Q: What does r2SCAN give for Pd2Mg3Sr4 (space group #12)?
A: The reflectance at a wavelength of 450 nm is 49 %, the reflectance at a wavelength of 550 nm is 64 %, the reflectance at a wavelength of 633 nm is 67 % and the reflectance at a wavelength of 650 nm is 68 %.